tetragonal Cu1 Ir2 O6 (P42/mnm) by vdW-DF3-opt1 → density of states within about 0.4 eV of the Fermi level 0.676 states/eV per atom
triclinic As2 Ga1 In5 N4 (P1) by r2SCAN → lattice constant a 3.706 Å, lattice constant b 6.126 Å, lattice constant c 9.947 Å
hcp Ni (P63/mmc) by WC → theoretical band gap 0.00 eV [expt.: Ni (phase not stated): band gap = 0 eV (a metal, no gap)]
YSc6GaN8 (Pmm2), As substituting for N (site 4 of 8), 1 in 16 by PBEsol → substitution energy 4.60 eV
Sc2CuSe (P21/m), S substituting for Se, 1 in 8 by HSE06 → density of states within about 0.4 eV of the Fermi level 0.450 states/eV per atom
hexagonal Co3 Sn1 Ta2 (P63/mmc), (10-10) surface, 8.6 Å thick film by PBEsol → density of states within about 0.2 eV of the Fermi level 1.357 states/eV per atom
tetragonal Mg1 Rh2 W1 (P4/mmm), (1 1 0) surface, 6.1 Å thick film by r2SCAN+SOC → surface energy 2.21 J/m²
monoclinic Cs2 H5 N1 (Cm), (0 1 0) surface, 8.8 Å thick film by TASK → ionization potential 3.15 eV
Cs5Hg19 (I4/m), Au substituting for Hg (4-fold site), 1 in 19 by r2SCAN → substitution energy -0.05 eV
orthorhombic Cl1 O2 Sb1 Sn1 (Cmcm) by MACE-MPA-0 (machine-learned potential) → bulk modulus 52 GPa
tetragonal Ba1 Fe1 P2 W1 (I-4m2), (1 0 0) surface, 3.8 Å thick film by PBEsol → density of states within about 0.2 eV of the Fermi level 0.622 states/eV per atom, spin polarisation near the Fermi level -1.42 %, largest spin moment on one atom 1.953 μB
D022 niobium trialuminide, Bi on the Nb site (BiNb), substitution level 1/9 by optB88-vdW → density of states within about 0.4 eV of the Fermi level 0.323 states/eV per atom
tetragonal Hf1 In1 Zr6 (P4/mmm), neutral Zr vacancy (VZr) (next to 4 Hf and 8 Zr), 32-atom cell, chemical potentials of the pure elements by r2SCAN+SOC (remark: doubtful: it includes the strain energy of another functional's geometry) → defect formation energy 2.76 eV
tetragonal In1 Sn2 (I4/mmm), (0 0 1) surface, 7.4 Å thick film by WC (remark: doubtful) → density of states within about 0.2 eV of the Fermi level 0.692 states/eV per atom
Y3Ag3Al8 (C2/m), Ge substituting for Al (5-fold site), 1 in 16 by optB88-vdW (remark: doubtful: it includes the strain energy of another functional's geometry) → substitution energy 0.36 eV
orthorhombic Nb3 V2 W3 (Cmmm) by r2SCAN → mean distance from Nb to its 8 nearest neighbours 2.761 Å
hexagonal Ge6 Ni6 Ti1 (P6/mmm), (10-11) surface, 11.3 Å thick film by PBEsol → work function 4.84 eV
hexagonal Ga1 Pt1 Sr1 (P63/mmc), Hg on the Ga site (HgGa), substitution level 1/8 by r2SCAN+SOC → substitution energy 0.49 eV
cubic Ni2 O7 Y2 (Fd-3m), S on the O site (SO) (next to 2 Ni), substitution level 1/28 by r2SCAN+rVV10 → net spin moment of the cell 4 μB, largest spin moment on one atom 0.922 μB
Ba2Bi2LiAgS2Se4 (Amm2) by r2SCAN → density 6.159 g/cm³, mean distance to the nearest neighbour 2.725 Å, lattice constant a 10.65 Å, lattice constant b 4.295 Å, lattice constant c 13.99 Å, mean distance from Li to its 4 nearest neighbours 2.532 Å
orthorhombic platinum monosilicide, Sc on the Pt site (ScPt), substitution level 1/16 by rMS-RPBEl → density of states within about 0.4 eV of the Fermi level 0.279 states/eV per atom
wurtzite-stannite CZGS, Pt on the Cu site (PtCu), substitution level 1/8 by r2SCAN+rVV10 (remark: doubtful: it includes the strain energy of another functional's geometry) → substitution energy 1.73 eV
monoclinic Au3 Bi2 Sn2 (C2/m) by PET-MAD-S 1.6 (machine-learned potential) → volume 25.7 Å³ per atom
orthorhombic Ga1 In5 Y6 (Cmmm), (0 1 0) surface, 15.6 Å thick film by LDA (remark: doubtful: it includes the strain energy of another functional's geometry) → surface energy 1.14 J/m²
Ca3MgGe8O20 (Pm) by SevenNet-0 (machine-learned potential) → volume 11.1 Å³ per atom
orthorhombic Cu2 Ga1 Ni3 (Cmmm), (0 1 0) surface, 10.9 Å thick film by r2SCAN+rVV10 → density of states within about 0.2 eV of the Fermi level 0.584 states/eV per atom
Ba3Pd2Ge4 (C2/m), (110) surface, 4.0 Å film by HSE06 → ionization potential 2.68 eV
BaSrSnGeN4 (I-4) by B1WC → theoretical band gap 2.98 eV
tetragonal Ag4 Sr1 (I4/mmm), neutral Ag vacancy (VAg) (5-fold site), periodic cell with 25 atoms by MS1 → density of states within about 0.4 eV of the Fermi level 0.340 states/eV per atom
BaCa3Pd8 (P3m1), neutral N interstitial, 36-atom cell by r2SCAN → density of states within about 0.4 eV of the Fermi level 0.389 states/eV per atom
Li2MnZrSe4 (P2/m), neutral Zr vacancy, 32-atom cell, from the pure elements by r2SCAN (remark: not the ground state) → defect formation energy 5.92 eV
tetragonal Pt7 V1 (I4/mmm), (1 0 0) surface, 7.8 Å thick film by LDA (remark: doubtful: it includes the strain energy of another functional's geometry) → surface energy 2.78 J/m²